Calculated properties

| crystal | case | theory | remark | ΔE_VBM with respect to the wurtzite phase (aligned at anion sites) [eV] | ΔEc relative to wurtzite (anion-aligned) [eV] |
|---|---|---|---|---|---|
| cubic (B1) GaN with 2.08% cation-site Be and 2.08% anion-site O substitution | no applied stress, one SQS realization with cell contents Ga47BeN47O | HSE06 on r2SCAN+rVV10 geometries | not checked against measurements | 0.17 | -1.08 |
| sphalerite-type GaN with Mg and Zr occupying 25% and 25% of the cation sublattice, respectively | no applied stress, one SQS realization with cell contents Ga24Mg12Zr12N48 | HSE06 on r2SCAN+rVV10 geometries | not checked against measurements | -0.10 | -0.42 |
| rock salt Al0.83Sc0.17N with Gd on 4.17% of the cation sites | stress-free, one quasi-random Al38Sc8Gd2N48 cell | HSE06 on r2SCAN+rVV10 geometries | not checked against measurements; 4f levels left out | 1.28 | -0.76 |
| layered hexagonal phase of AlN with a gallium cation fraction of 66.7%, constrained to stay flat | no applied stress, one SQS realization with cell contents Ga32Al16N48 | HSE06 on r2SCAN+rVV10 geometries | not checked against measurements | 0.78 | 0.07 |
| GaN:Mg,Si (25 and 25 cat%, respectively), layered hexagonal structure with the layers fixed flat | no applied stress, one SQS realization with cell contents Ga24Mg12Si12N48 | HSE06 on r2SCAN+rVV10 geometries | not checked against measurements | 0.39 | -0.03 |
| zinc blende GaN with La on 4.17% of the cation sites | stress-free, one quasi-random Ga46La2N48 cell | HSE06 on r2SCAN+rVV10 geometries | not checked against measurements | -0.02 | -0.16 |
| AlN in the NaCl (B1) structure containing 16.7% scandium on the metal sites | no applied stress, one SQS realization with cell contents Al40Sc8N48 | HSE06 on r2SCAN+rVV10 geometries | not checked against measurements | 1.11 | -0.44 |
| layered hexagonal phase of AlN with a boron cation fraction of 6.25%, constrained to stay flat | no applied stress, one SQS realization with cell contents Al45B3N48 | HSE06 on r2SCAN+rVV10 geometries | not checked against measurements | 1.32 | 0.06 |